First-principles data

Calculations on a Si dangling bond (backed by three C) with added OH near the interface of SiO2 on the polar faces of 4H-SiC (model 3) (at a depth of 0.7 Å in 4H-SiC, measured from interface 1 between its Si face (0001) and SiO2) with r2SCAN (remark: one site in one model; shallow levels aren't counted; a lower structure may be missing; its depth differs with its charge) yield a stable charge across the gap of 4H-SiC of 0.00 e.